Simulation summary

- non-crystalline InGaZnO₄ formed by cooling at 270 kelvin per picosecond, In atom (neighbours O at 2.13, 2.15, 2.19 and 2.21 Å; nearest metal Zn at 3.01 Å; 1.92 Å from the defect) with the most spin in its sphere at an O vacancy (charge +1; the missing O was bonded to 1 In and 2 Zn; nearest metals Zn at 1.7 Å, In at 1.9 Å, Zn at 2.3 Å, In at 3.3 Å and Zn at 3.3 Å): HSE06 on r2SCAN geometries (remark: a learned potential made the glass; it may ionize in a larger cell; this form is never the stable one in HSE06) atomic s spin population ρ_s in the PAW sphere 0.149 electrons, p-projected spin density integrated over the atomic PAW sphere 0.073 electrons, l = 2 spin population in the atom's PAW augmentation sphere 0.009 electrons